Relaxed structures from a DFT study of these cases:
- the reaction Zr* + F* + HCOOH(g) → Zr(HCOO)* + HF(g) at the added Zr atom (originally bonded to 6 F) on β-ZrF4(100) with one added ZrF4 unit
- the reaction Zr(HCOO)* + 3 F* → ZrF3(HCOO)(g) at the added Zr atom (originally bonded to 6 F) on β-ZrF4(100) with one added ZrF4 unit
- the reaction Zr* + 4 F* → ZrF4(g) at the added Zr atom (originally bonded to 6 F) on β-ZrF4(100) with one added ZrF4 unit
- the reaction Zr* + 4 F* + HCOOH(g) → ZrF3(HCOO)(g) + HF(g) at the added Zr atom (originally bonded to 6 F) on β-ZrF4(100) with one added ZrF4 unit
- the etch reaction ZrF4(s) + HCOOH(g) → ZrF3(HCOO)(g) + HF(g) of bulk ZrF4 (C2/c)
- the added Zr atom (originally bonded to 6 F) carrying 1 HCOO (the surface has 1 F fewer) on β-ZrF4(100) with one added ZrF4 unit

They can include metastable forms and reference structures, such as a clean host or a free molecule. Learned potentials proposed many of the starting structures, and made any amorphous part.

A slab (CF131HO2Zr33), relaxed in r2SCAN+rVV10 with the first 54 atoms held:
168
Lattice="12.5928 0 0 3.1541 12.1914 0 0 0 35" pbc="T T F"
F 8.293 0.229 6.013
F 3.203 1.425 6
F 3.574 6.325 6.014
F 11.076 7.521 6
F 10.513 4.226 6.604
F 6.764 6.041 6.618
F 5.794 10.322 6.604
F 14.638 12.137 6.617
F 1.495 4.386 6.896
F 9.369 10.482 6.896
F 5.878 0.895 7.079
F 13.751 6.991 7.079
F 4.005 3.724 7.285
F 11.879 9.819 7.285
Zr 4.113 1.719 7.613
Zr 2.83 5.574 7.57
Zr 11.987 7.815 7.613
Zr 10.704 11.67 7.57
F 10.845 2.102 8.087
F 6.126 8.197 8.088
F 8.74 5.354 8.188
F 4.021 11.45 8.188
F 11.486 5.972 8.32
F 6.767 12.068 8.32
F 4.787 5.819 8.4
F 12.66 11.915 8.4
Zr 11.532 0.152 8.48
Zr 10.416 4.125 8.471
Zr 6.812 6.248 8.48
Zr 5.697 10.221 8.471
F 7.436 0.999 9.049
F 2.662 2.151 9
F 2.717 7.094 9.049
F 10.536 8.247 9.001
F 0.376 1.393 9.327
F 5.309 2.244 9.284
F 8.855 3.015 9.265
F 12.305 3.808 9.312
F 6.688 4.335 9.289
F 8.249 7.488 9.327
F 13.182 8.34 9.285
F 4.135 9.111 9.265
F 7.586 9.904 9.312
F 14.561 10.431 9.289
F 2.225 4.56 9.396
F 10.1 10.656 9.396
F 10.72 0.757 10.428
Zr 7.088 2.545 10.386
Zr 1.327 2.974 10.4
F 10.132 5.055 10.414
F 6.001 6.853 10.428
Zr 2.369 8.641 10.386
Zr 9.201 9.069 10.4
F 5.413 11.15 10.414
F 6.199 0.963 11.449
F 10.991 9.467 11.449
F 1.817 1.184 11.451
F 8.641 1.643 11.483
F 3.103 3.312 11.473
F 5.618 3.486 11.545
F 8.029 4.054 11.462
F 14.095 7.06 11.462
F 9.709 7.301 11.455
F 3.934 7.75 11.51
F 13.495 9.592 11.524
F 3.313 10.145 11.48
F 8.691 10.751 11.529
F 12.282 2.449 11.556
F 13.385 4.627 11.56
F 7.56 8.559 11.57
Zr 9.386 5.395 12.341
Zr 4.665 11.482 12.349
F 12.21 0.086 12.392
Zr 10.61 1.468 12.36
F 10.302 3.492 12.372
F 7.497 6.195 12.359
Zr 5.895 7.56 12.374
F 5.581 9.585 12.407
F 11.391 5.701 12.744
F 6.668 11.808 12.749
F 12.963 11.784 12.742
F 5.087 5.699 12.763
Zr 4.294 3.814 13.148
F 2.679 5.156 13.079
Zr 12.181 9.914 13.145
F 4.604 1.788 13.183
Zr 13.384 5.985 13.196
F 12.519 7.905 13.156
F 10.565 11.28 13.16
Zr 8.68 12.078 13.17
F 6.892 1.286 13.941
F 10.482 8.917 13.864
F 8.248 10.123 13.931
F 1.513 0.642 13.97
F 9.306 1.788 13.958
F 2.646 2.823 14.027
F 8.642 4.322 14.005
F 9.386 6.731 13.985
F 2.224 7.284 14.007
F 4.604 7.903 14.031
F 14.176 9.725 13.98
F 11.82 1.896 14.064
F 6.212 3.674 14.053
F 13.101 4.073 14.096
F 7.09 7.918 14.11
F 3.966 10.42 14.094
F 4.881 0.174 15.149
Zr 0.986 2.294 15.135
Zr 7.825 2.73 15.097
F 4.103 4.613 15.067
F 12.622 6.331 15.084
Zr 8.882 8.459 15.082
Zr 3.078 8.8 15.107
F 12.131 10.634 15.1
F 9.794 10.326 15.788
F 8.187 0.881 16.105
F 9.579 3.09 16.139
F 13.87 8.292 16.087
F 0.186 0.667 16.177
F 2.655 1.352 16.235
F 6.068 2.271 16.204
F 10.566 7.843 16.195
F 1.929 3.731 16.309
F 8.237 6.846 16.293
F 3.524 7.093 16.29
F 4.857 9.259 16.316
F 7.425 4.311 16.394
F 12.145 3.086 16.458
F 7.584 9.226 16.498
F 15.208 10.277 16.514
Zr 3.336 5.119 17.012
Zr 11.176 11.2 17.004
Zr 4.546 1.175 17.073
F 5.385 5.506 17.083
F 14.042 5.916 17.143
F 13.268 11.867 17.104
Zr 12.415 7.275 17.175
F 11.465 5.466 17.324
F 4.102 3.194 17.381
F 12.132 9.445 17.395
F 6.897 11.446 17.415
F 6.299 0.115 17.515
Zr 15.139 11.845 17.849
Zr 7.285 5.776 17.856
Zr 6.007 9.675 17.945
Zr 10.713 3.496 17.955
F 6.246 7.614 17.966
F 9.801 9.945 18.129
F 4.501 11.287 18.058
F 9.152 4.88 18.151
F 11.815 1.554 18.443
F 9.371 2.322 18.649
F 10.882 7.562 18.831
F 13.377 7.643 18.763
F 3.404 5.313 18.877
F 4.369 1.196 18.954
O 11.625 11.61 19.038
F 8.371 7.069 19.116
F 7.629 9.582 19.315
F 6.679 4.829 19.365
F 4.969 9.275 19.468
F 14.642 11.04 19.484
F 11.576 4.007 19.559
Zr 9.489 8.698 19.709
C 11.549 11.105 20.183
O 10.919 10.06 20.5
H 12.075 11.63 20.987
F 9.119 8.333 21.521

A slab (CF131HO2Zr33), relaxed in r2SCAN+rVV10 with the first 54 atoms held:
168
Lattice="12.5928 0 0 3.1541 12.1914 0 0 0 35" pbc="T T F"
F 8.293 0.229 6.013
F 3.203 1.425 6
F 3.574 6.325 6.014
F 11.076 7.521 6
F 10.513 4.226 6.604
F 6.764 6.041 6.618
F 5.794 10.322 6.604
F 14.638 12.137 6.617
F 1.495 4.386 6.896
F 9.369 10.482 6.896
F 5.878 0.895 7.079
F 13.751 6.991 7.079
F 4.005 3.724 7.285
F 11.879 9.819 7.285
Zr 4.113 1.719 7.613
Zr 2.83 5.574 7.57
Zr 11.987 7.815 7.613
Zr 10.704 11.67 7.57
F 10.845 2.102 8.087
F 6.126 8.197 8.088
F 8.74 5.354 8.188
F 4.021 11.45 8.188
F 11.486 5.972 8.32
F 6.767 12.068 8.32
F 4.787 5.819 8.4
F 12.66 11.915 8.4
Zr 11.532 0.152 8.48
Zr 10.416 4.125 8.471
Zr 6.812 6.248 8.48
Zr 5.697 10.221 8.471
F 7.436 0.999 9.049
F 2.662 2.151 9
F 2.717 7.094 9.049
F 10.536 8.247 9.001
F 0.376 1.393 9.327
F 5.309 2.244 9.284
F 8.855 3.015 9.265
F 12.305 3.808 9.312
F 6.688 4.335 9.289
F 8.249 7.488 9.327
F 13.182 8.34 9.285
F 4.135 9.111 9.265
F 7.586 9.904 9.312
F 14.561 10.431 9.289
F 2.225 4.56 9.396
F 10.1 10.656 9.396
F 10.72 0.757 10.428
Zr 7.088 2.545 10.386
Zr 1.327 2.974 10.4
F 10.132 5.055 10.414
F 6.001 6.853 10.428
Zr 2.369 8.641 10.386
Zr 9.201 9.069 10.4
F 5.413 11.15 10.414
F 6.216 0.951 11.435
F 1.815 1.185 11.44
F 14.062 7.058 11.441
F 10.994 9.469 11.448
F 8.642 1.645 11.492
F 3.084 3.318 11.504
F 8.034 4.051 11.467
F 13.372 4.652 11.513
F 9.707 7.294 11.459
F 3.915 7.735 11.498
F 3.31 10.147 11.472
F 8.695 10.746 11.533
F 12.276 2.457 11.559
F 5.634 3.485 11.568
F 7.561 8.558 11.568
F 13.495 9.559 11.552
Zr 4.662 11.492 12.344
F 12.205 0.09 12.385
Zr 10.603 1.462 12.373
F 10.294 3.488 12.398
Zr 9.379 5.383 12.358
F 7.494 6.189 12.358
Zr 5.888 7.56 12.358
F 5.57 9.582 12.388
F 6.662 11.806 12.739
F 5.094 5.693 12.752
F 11.391 5.695 12.768
F 12.953 11.773 12.754
F 4.597 1.789 13.118
F 2.687 5.154 13.075
Zr 13.405 5.971 13.137
Zr 4.31 3.819 13.184
F 12.5 7.889 13.235
Zr 12.16 9.906 13.164
F 10.559 11.29 13.187
Zr 8.676 12.094 13.155
F 10.415 8.918 13.821
F 2.228 7.31 13.946
F 8.226 10.162 13.949
F 1.516 0.683 13.955
F 6.876 1.306 13.954
F 9.293 1.766 13.994
F 13.117 4.011 13.985
F 8.628 4.281 14.05
F 9.365 6.71 13.986
F 4.593 7.896 13.996
F 14.161 9.749 13.994
F 11.8 1.884 14.069
F 2.72 2.838 14.122
F 6.186 3.653 14.143
F 7.071 7.926 14.085
F 3.948 10.443 14.061
F 4.848 0.244 15.108
Zr 0.974 2.321 15.143
F 4.129 4.702 15.081
F 12.774 6.204 15.083
Zr 8.833 8.464 15.065
Zr 3.076 8.808 15.071
F 12.081 10.525 15.132
Zr 7.824 2.69 15.171
F 9.752 10.227 15.86
F 8.116 0.749 16.137
F 10.586 7.788 16.114
F 13.9 8.264 16.083
F 12.729 0.663 16.152
F 9.565 2.95 16.245
F 4.856 9.274 16.172
F 2.558 1.453 16.289
F 6.109 2.225 16.315
F 1.878 3.926 16.256
F 8.233 6.854 16.266
F 3.534 7.097 16.273
F 7.504 9.228 16.435
F 12.162 3.078 16.457
F 7.482 4.295 16.508
F 15.217 10.266 16.516
Zr 3.364 5.153 17.046
F 11.342 5.404 17.021
Zr 12.368 7.192 16.992
Zr 4.494 1.151 17.05
Zr 11.121 11.08 17.106
F 5.432 5.511 17.187
F 6.741 11.486 17.159
F 13.188 11.75 17.203
F 4.074 3.192 17.319
F 14.082 6.087 17.428
F 12.177 9.332 17.421
F 9.311 12.129 17.507
Zr 15.108 11.842 17.841
Zr 7.365 5.868 17.919
Zr 5.916 9.713 17.865
Zr 10.734 3.547 17.978
F 6.312 7.663 18
F 4.49 11.387 18.072
F 9.222 4.996 18.228
F 9.898 9.675 18.249
F 11.697 1.553 18.402
F 12.064 7.166 18.843
F 4.293 1.132 18.927
F 9.392 2.529 18.89
F 3.451 5.225 18.918
F 8.561 7.328 19.031
F 4.582 9.132 19.083
O 11.396 11.727 19.078
F 7.394 9.908 19.213
F 11.88 4.09 19.372
F 6.8 5.095 19.535
F 14.689 11.048 19.495
Zr 9.2 8.995 20.116
C 10.773 11.785 20.179
O 9.94 10.95 20.597
H 7.845 0.454 20.817
F 10.726 8.224 20.896
F 8.001 8.849 21.57

A slab (CF131HO2Zr33), relaxed in r2SCAN+rVV10 with the first 54 atoms held:
168
Lattice="12.5928 0 0 3.1541 12.1914 0 0 0 35" pbc="T T F"
F 8.293 0.229 6.013
F 3.203 1.425 6
F 3.574 6.325 6.014
F 11.076 7.521 6
F 10.513 4.226 6.604
F 6.764 6.041 6.618
F 5.794 10.322 6.604
F 14.638 12.137 6.617
F 1.495 4.386 6.896
F 9.369 10.482 6.896
F 5.878 0.895 7.079
F 13.751 6.991 7.079
F 4.005 3.724 7.285
F 11.879 9.819 7.285
Zr 4.113 1.719 7.613
Zr 2.83 5.574 7.57
Zr 11.987 7.815 7.613
Zr 10.704 11.67 7.57
F 10.845 2.102 8.087
F 6.126 8.197 8.088
F 8.74 5.354 8.188
F 4.021 11.45 8.188
F 11.486 5.972 8.32
F 6.767 12.068 8.32
F 4.787 5.819 8.4
F 12.66 11.915 8.4
Zr 11.532 0.152 8.48
Zr 10.416 4.125 8.471
Zr 6.812 6.248 8.48
Zr 5.697 10.221 8.471
F 7.436 0.999 9.049
F 2.662 2.151 9
F 2.717 7.094 9.049
F 10.536 8.247 9.001
F 0.376 1.393 9.327
F 5.309 2.244 9.284
F 8.855 3.015 9.265
F 12.305 3.808 9.312
F 6.688 4.335 9.289
F 8.249 7.488 9.327
F 13.182 8.34 9.285
F 4.135 9.111 9.265
F 7.586 9.904 9.312
F 14.561 10.431 9.289
F 2.225 4.56 9.396
F 10.1 10.656 9.396
F 10.72 0.757 10.428
Zr 7.088 2.545 10.386
Zr 1.327 2.974 10.4
F 10.132 5.055 10.414
F 6.001 6.853 10.428
Zr 2.369 8.641 10.386
Zr 9.201 9.069 10.4
F 5.413 11.15 10.414
F 6.187 0.965 11.443
F 11.013 9.46 11.425
F 1.838 1.187 11.455
F 8.638 1.629 11.48
F 3.101 3.342 11.478
F 8.037 4.04 11.458
F 14.067 7.072 11.455
F 9.719 7.309 11.456
F 3.927 7.743 11.515
F 13.505 9.586 11.549
F 3.317 10.137 11.48
F 12.294 2.447 11.569
F 5.62 3.487 11.553
F 13.398 4.634 11.552
F 7.555 8.558 11.557
F 8.689 10.733 11.551
Zr 9.389 5.398 12.325
F 7.497 6.183 12.319
F 12.225 0.087 12.36
Zr 10.612 1.467 12.359
F 10.31 3.49 12.358
Zr 5.894 7.559 12.38
F 5.581 9.585 12.409
Zr 4.668 11.478 12.352
F 5.082 5.702 12.79
F 11.389 5.696 12.764
F 6.676 11.792 12.777
F 12.992 11.784 12.77
F 2.676 5.176 13.139
Zr 12.168 9.916 13.126
F 10.595 11.336 13.083
F 4.596 1.79 13.185
Zr 4.284 3.814 13.159
Zr 13.387 5.987 13.197
F 12.466 7.898 13.209
Zr 8.689 12.092 13.167
F 10.428 9.008 13.838
F 9.292 1.813 13.944
F 2.218 7.389 13.922
F 1.508 0.622 13.978
F 6.888 1.298 13.967
F 2.62 2.814 13.998
F 13.056 4.008 14.032
F 8.643 4.335 13.97
F 9.372 6.722 13.975
F 8.352 10.207 14.042
F 11.798 1.827 14.088
F 6.207 3.673 14.05
F 4.631 7.925 14.065
F 7.145 7.907 14.053
F 14.084 9.757 14.07
F 3.932 10.399 14.092
Zr 0.976 2.296 15.124
Zr 7.828 2.777 15.083
F 4.097 4.528 15.098
F 12.823 6.228 15.115
Zr 8.909 8.419 15.113
Zr 3.055 8.8 15.135
F 11.996 10.698 15.09
F 4.936 0.223 15.172
F 10.756 7.722 15.899
F 8.222 0.946 16.105
F 9.573 3.149 16.113
F 0.264 0.661 16.228
F 2.691 1.406 16.215
F 3.454 7.008 16.193
F 13.866 8.283 16.201
F 7.356 9.225 16.21
F 9.773 10.035 16.246
F 6.129 2.308 16.298
F 1.87 3.794 16.28
F 7.442 4.431 16.28
F 12.122 3.039 16.458
F 8.345 6.935 16.464
F 4.732 9.181 16.472
F 15.158 10.344 16.465
Zr 3.302 5.116 17.041
F 5.357 5.518 17.044
Zr 11.251 11.286 16.966
Zr 4.566 1.198 17.071
F 13.288 11.911 17.127
Zr 12.327 7.261 17.226
F 11.46 5.411 17.293
F 4.056 3.188 17.416
F 14.037 5.961 17.371
F 12.026 9.482 17.425
F 6.88 11.479 17.366
F 9.463 12.188 17.474
Zr 7.241 5.72 17.89
Zr 6.165 9.647 17.924
Zr 15.193 11.827 17.879
Zr 10.698 3.47 17.956
F 6.237 7.573 17.981
F 4.493 11.162 18.148
F 9.134 4.855 18.155
F 10.489 7.637 18.388
F 11.834 1.529 18.478
F 9.354 2.254 18.572
F 8.099 9.382 18.687
F 3.494 5.333 18.897
F 4.475 1.165 18.953
F 12.99 7.625 18.958
O 11.507 11.565 19.02
F 6.602 4.463 19.133
F 14.572 10.97 19.446
F 8.086 6.769 19.478
F 11.53 3.983 19.568
F 5.61 9.461 19.712
Zr 9.406 8.245 20.1
C 11.378 10.925 20.094
O 10.703 9.882 20.209
H 11.888 11.322 20.978
F 10.371 7.047 21.184
F 8.244 8.963 21.411
